Simulation summary

[ωB97X-D3(BJ)] gaseous MgH, name: magnesium monohydride: zero-point energy = 0.094 eV, harmonic wavenumber = 1514 cm-1
[ωB97X-D3(BJ)] gaseous TiCpCl3, name: trichloro(cyclopentadienyl)titanium: zero-point energy = 2.465 eV
[ωB97X-D3(BJ)] gaseous Se(OH)⁻, singlet, anion of: hydroxoselenium: zero-point energy = 0.341 eV
[ωB97X-D3(BJ)] gaseous NiHI, name: hydridoiodonickel: zero-point energy = 0.155 eV
[ωB97X-D3(BJ)] gaseous Zn(nBu), name: butylzinc: zero-point energy = 3.307 eV
[ωB97X-D3(BJ)] gaseous SiCl3(NEtMe)⁻, doublet, anion of: trichloro(ethylmethylamino)silane: zero-point energy = 3.145 eV
[ωB97X-D3(BJ)] gaseous B(vinyl)2⁺, singlet, cation of: divinylboron: zero-point energy = 2.417 eV
[ωB97X-D3(BJ)] gaseous Cu(acac)(NCMe)⁻, doublet, anion of: (acetonitrile)(acetylacetonato)copper (remark: the ion is at best metastable): zero-point energy = 4.257 eV